First-principles data

* CaRh2O6 (P-31m): r2SCAN meta-GGA (remark: doubtful) lowest optical phonon at the zone centre (negative if imaginary) 93.36 cm⁻¹
* AgGeSeF (P4/nmm): N12 lowest optical phonon at the zone centre (negative if imaginary) -147.5 cm⁻¹
* Mg2ZnAs2 (P3m1): r2SCAN meta-GGA lowest optical phonon at the zone centre (negative if imaginary) 92.98 cm⁻¹, mean lattice thermal conductivity at 300 K 1.849 W/(m K), lattice thermal conductivity across the c axis at 300 K 2.151 W/(m K), mean lattice thermal conductivity at 300 K with a single isotope of each element 1.866 W/(m K)
* NaInTe2 (C2): DFT (PBEsol) lowest optical phonon at the zone centre (negative if imaginary) 43.58 cm⁻¹